Calculations on fluorite-type scandium dihydride (Fm-3m) ((001) biaxial strain, ε = +1%) with TPSS yield an electronic DOS in a window of about ±0.2 eV centered on the Fermi energy of 0.234 states/eV per atom and a Fermi-surface average of v_F of 5.696 10⁵ m/s. With PBEsol, we obtain for Ag3AuCu2Sn2 (Pm) (+3% biaxial strain in the (010) plane, other dimensions held) an electronic DOS in a window of about ±0.2 eV centered on the Fermi energy of 0.277 states/eV per atom and an avg. in-plane stress (+ = tension) of 5.257 GPa. With SCAN, we obtain for WNbS4 (Cm) (at the lattice parameters of NbWSe4) an electronic DOS in a window of about ±0.2 eV centered on the Fermi energy of 0.372 states/eV per atom. With PBE, we obtain for Ni2PtTaSi4 (Pm) an electronic DOS in a window of about ±0.2 eV centered on the Fermi energy of 0.297 states/eV per atom.